DFT results

formula, symmetry, theory, remark, "energy of mixing ΔE_mix (reference states: Ca2WMoO8 and Mg2WMoO8, both in space group C2) [meV/atom]"
MoWMgCaO8, No. 82, RPBE, doubtful: it includes the strain energy of another functional's geometry, 59.67